Within r2SCAN, Eu2MgSi2 (space group No. 127) is found to have a volume of 24.4 Å³ per atom.
PbBi2O4Br2 (space group I4/mmm) was studied in r²SCANh, where its volume equals 18.7 Å³ per atom.